SrNiH3 (Pm-3m) by DFT (r2SCAN) -> lowest optical phonon frequency ω_opt(Γ) 157 1/cm, maximum zone-center phonon frequency without the nonanalytic correction 1056 1/cm
Ta2VO6 (P42/mnm) by DFT (r2SCAN) -> lowest optical phonon frequency ω_opt(Γ) 47 1/cm